crystal; case; method; remark; result
zeta-Nb2O5; F interstitial; DFT (r2SCAN); this charge state isn't settled; fluorine Bader net charge at a total defect charge of +5 -0.71 e
m-ZrO2; Ge at the Zr position neighboring Ge at the Zr position, charge 0, atom: Ge with 5 O at 1.83 to 1.95 Å, part of the defect; DFT (r2SCAN); -; ground-state Bader charge of Ge 2.45 e